{"compound": "thallium lanthanum selenide TlLaSe2", "space_group": "No. 164", "method": "HSE06 hybrid DFT", "energy above competing phases [meV/atom]": 49}
{"compound": "Rb-Ca-Bi compound RbCaBi", "space_group": "No. 129", "method": "r²SCAN+rVV10", "energy above competing phases [meV/atom]": -84}
{"compound": "Pd3S4Cl2", "space_group": "No. 12", "method": "r²SCAN+rVV10", "energy above competing phases [meV/atom]": 22}
{"compound": "Sc2MnFeSi2", "space_group": "Pmc21", "method": "r2SCAN meta-GGA", "energy above competing phases [meV/atom]": 0, "states at Fermi level [per eV per atom]": 0.53}
{"compound": "Ti3Co4Ge2Si", "space_group": "No. 156", "method": "r2SCAN meta-GGA", "energy above competing phases [meV/atom]": 55}
{"compound": "Cs2P4S11", "space_group": "No. 5", "method": "r²SCAN+rVV10", "energy above competing phases [meV/atom]": 1}
{"compound": "LiGeSbO4", "space_group": "No. 1", "method": "r²SCAN+U", "energy above competing phases [meV/atom]": 30}
{"compound": "manganese oxide Mn7O8", "space_group": "No. 225", "method": "r²SCAN+U", "energy above competing phases [meV/atom]": 37}